First-principles data

[LDA] ordered SnS1.5Se0.5 in Pm, under biaxial strain of +2% in the (100) plane (remark: doubtful): CBM effective mass = 0.31 m_e
[LDA] ordered Mg0.5Zn0.5O in Cm, under uniaxial strain of +0.75% in the [100] direction: harmonic mean of the directional hole effective masses = 0.805 m_e, E(ε) − E(0) = 0.238 meV/atom, σ (uniaxial, tension positive) = 0.926 GPa
[r2SCAN+rVV10] TiAg in P4/nmm: density of states within about 0.2 eV of the Fermi energy = 0.529 states/eV per atom, average v_F = 4.262 10⁵ m/s
[PBE] ordered BaSe0.5S0.5 in P4/mmm, under biaxial strain of +3.6% in the (001) plane: V/N = 37 Å3/atom
[PET-OMat-S (machine-learned potential)] ordered GaP0.6As0.4 in R3m: Voigt–Reuss–Hill shear modulus = 43.89 GPa, VRH Young's modulus = 108.4 GPa, elastic modulus C11 = 133.3 GPa, elastic modulus C12 = 39.66 GPa, elastic modulus C13 = 30.76 GPa, elastic modulus C33 = 145.5 GPa
[PBEsol] Fe7Co4Ni3 in Pm, applied [001]–[010] shear of +2.25%: calculated bandgap energy = 0.0 eV
[WC] Y2O3 in R-3c: calculated smallest direct gap = 4.508 eV [experimental value: Y2O3 (cubic, Ia-3): band gap = 5.6 eV]
[PBEsol] WC-type MoN in P-6m2: density of states within about 0.2 eV of the Fermi energy = 0.554 states/eV per atom, average v_F = 6.189 10⁵ m/s
[PBEsol] GaSe, nanosheet, -1.2% in-plane biaxial strain (remark: without LO-TO splitting): top zone-centre optical mode = 310 cm-1
[PBE+U] Ca2CoCrO5 in Cc: maximum local spin moment = 2.940 Bohr magnetons
[PBE] BaPb2Ti3O9 in Cmmm: formation energy per atom = -2.6 eV atom⁻¹
[PBEsol] CdZnS2 in P-4m2, +0.75% biaxial strain in the (001) plane: lowest q = 0 optical phonon frequency ν_opt (minus sign if imaginary) = 70.13 cm-1, one-third of the trace of the high-frequency dielectric tensor = 6.269, n_∞ (orientational average) = 2.504